Calculated properties

When AlSiP (space group No. 160) is calculated with r²SCAN, the energy spacing of the two uppermost valence bands is 0.00 eV.